Calculations on a free-standing (100) slab of tetragonal (P42/nmc) ZrO₂ with 8 cation layers (indices for (a, b, c) = (3.6, 3.6, 5.2) Å, substitutional NH on O sites, 1 per 37 Å² on each side) with r2SCAN on r2SCAN+rVV10 geometries (remark: not checked against measurements; it may have no barrier to the lower form; sensitive to the arrangement of H; only metastable) yield an absolute vacuum-level difference between the two surfaces of 0.00 eV. Calculations on an isolated slab with 6 metal-atom layers built from bulk ferroelectric Pca21 HfO₂ in the (010) orientation (polar axis along c, 1 H₂O adsorbed on each surface per 26 Å² cell) with r2SCAN on r2SCAN+rVV10 geometries (remark: not checked against measurements; sensitive to the arrangement of H) yield an absolute vacuum-level difference between the two surfaces of 0.01 eV.